* cubic SiC (3C, F-43m) with 3.12% of the carbon atoms replaced by gallium (1.5×10²¹ cm⁻³), periodic neutral impurities, r2SCAN lattice of the undoped host, spin-orbit coupling neglected: LAK on r2SCAN geometries (remark: not checked against measurements; the valence band edge is ill-defined) calculated mean energy of the minority-spin Ga p level in the gap (above the valence band edge) 1.13 eV, calculated bottom of the minority-spin Ga p level in the gap (above the valence band edge) 0.81 eV, calculated top of the minority-spin Ga p level in the gap (above the valence band edge) 1.38 eV, filling of the minority-spin Ga p level in the gap 67 %, share on Ga of the minority-spin Ga p level in the gap 30 %
* P63mc 4H-SiC with 2.78% Ga occupancy of the C sublattice (1.3×10²¹ cm⁻³), neutral dopant in a periodic supercell, hexagonal site with 4 Si neighbors, undoped r2SCAN lattice parameters, 3m site symmetry, without SOC: r2SCAN (remark: not checked against measurements; another form is close in energy, and other methods may prefer it; the valence band edge is ill-defined) calculated mean energy of the minority-spin Ga p level in the gap (above the valence band edge) 0.97 eV, calculated bottom of the minority-spin Ga p level in the gap (above the valence band edge) 0.47 eV, calculated top of the minority-spin Ga p level in the gap (above the valence band edge) 1.64 eV, filling of the minority-spin Ga p level in the gap 69 %, share on Ga of the minority-spin Ga p level in the gap 31 %
* 3C polytype of SiC (F-43m) in which gallium substitutes for 0.926% of the carbon atoms (4.5×10²⁰ dopants per cm³), periodic neutral impurities, r2SCAN lattice of the undoped host, spin-orbit coupling neglected: LAK on r2SCAN geometries (remark: not checked against measurements) calculated mean energy of the minority-spin Ga p level in the gap (above the valence band edge) 1.17 eV, calculated bottom of the minority-spin Ga p level in the gap (above the valence band edge) 1.13 eV, calculated top of the minority-spin Ga p level in the gap (above the valence band edge) 1.21 eV, filling of the minority-spin Ga p level in the gap 67 %, share on Ga of the minority-spin Ga p level in the gap 30 %
* P63mc 4H-SiC with 6.25% Ga occupancy of the C sublattice (3.0×10²¹ cm⁻³), neutral dopant in a periodic supercell, hexagonal site with 4 Si neighbors, undoped r2SCAN lattice parameters, 3m site symmetry, without SOC: r2SCAN (remark: not checked against measurements; another form is close in energy, and other methods may prefer it; the valence band edge is ill-defined) calculated mean energy of the minority-spin Ga p level in the gap (above the valence band edge) 0.39 eV, calculated bottom of the minority-spin Ga p level in the gap (above the valence band edge) -0.68 eV, calculated top of the minority-spin Ga p level in the gap (above the valence band edge) 1.04 eV, filling of the minority-spin Ga p level in the gap 100 %, share on Ga of the minority-spin Ga p level in the gap 32 %